1. As2P3Se9 (space group P21/c): a photodiode's simulation (drift-diffusion, with HSE06's gap and AMSET on r2SCAN's bands) (remark: for evenly absorbed light, since the calculation absorbs none) photodiode 3 dB bandwidth 0.79 GHz, saturation photocurrent density 800.6 A/cm²